According to DFT-LDA, NiBNP (P-6m2) (-1.2% biaxial strain in the (0001) plane) has a volume of 12.5 Å^3/atom.